crystal; space group; case; theory; Em (Cu_i, lowest-barrier path, HSE06) [eV]
La2Zr2O7 pyrochlore; -; -; HSE06 (on a learned potential's structures, which DFT didn't relax again where its forces were small, with any size correction from that potential's own relaxations, and in HSE06's lattice); 1.26
Ce3ThO8; Pm-3m, no. 221; ion: Cu, by: interstitial, directions: 1; a search for hops corrected in HSE06 (with a learned potential, which alone relaxed some or all structures); 2.52